DFT results

nitrogen on the oxygen site with added hydrogen near the interface of a-SiO₂ on a-InGaZnO₄, d_int = 6.5 Å (in a-InGaZnO₄, from interface #1) | HISS (remark: one site in one model; the glass itself may hold the carrier; the passivant doesn't stay bonded at the defect; includes a wider rearrangement of the stack; an unsure charge correction; the same calculation in HSE06 missed its lab check) | (+5/0) charge transition level above the a-InGaZnO₄ VBM 2.77 eV